A complex of a nitrogen atom occupying an oxygen lattice site and hydrogen at an interstitial site (N_O–Hᵢ) in monoclinic ZrO₂ (charge -1, spin 1/2, on the O site with 3 Zr at a mean 2.09 Å, about C1 symmetry, nucleus: Zr with 6 O at 2.13 to 2.28 Å, 1 N at 2.17 Å and 1 H at 2.41 Å, with the most spin) was studied in PBEsol on HSE06 geometries (remark: hardly checked against measurements for such a metal; this charge is never the stable one; much of the isotropic part may be the PAW potential's error; the isotropic part is numerically unsure by about 3 MHz; the orbital term is left out, and may be large; the isotropic part lacks core polarization), where its isotropic ⁹¹Zr hyperfine coupling a equals 29.8 MHz.
Within PBEsol on HSE06 geometries, a vacancy of Hf in HfZrO4 (space group Pc) (polar orthorhombic phase, Hf and Zr in alternate (001) planes, charge -3, spin 1/2, about C1 symmetry, nucleus: Zr with 7 O at 2.03 to 2.31 Å, 4.14 Å from the atom with the most spin) (remark: this charge is never the stable one; the isotropic part is numerically unsure by about 3 MHz; the isotropic part lacks core polarization) is found to have an isotropic ⁹¹Zr hyperfine coupling a of -17.0 MHz.